DFT results

At the r2SCAN+rVV10 level, an inhibitor layer of trimethoxy(phenyl)silane (bound by SiPh(OMe)3 → SiC8H11O2* + CH3O*) on clean TiN(100) (1.78 nm² surface unit cell, packing density 0.6 molecules/nm²) shows a θ_vdW of 0.41, a diameter of the largest gap in the layer of 8.5 Å and an average adsorbate height above the surface (to the top atom of each molecule) of 4.1 Å.
At the DFT (r2SCAN) level, Al substitution for Mo at the (114)[1-10] symmetric tilt GB in C11b-type MoSi2 (substituted for the most compressed Mo atom, one solute atom per 0.81 nm² of grain boundary) (remark: not checked against measurements) shows a segregation energy relative to a substitutional site in bulk MoSi2 (negative = favorable segregation) of -0.75 eV.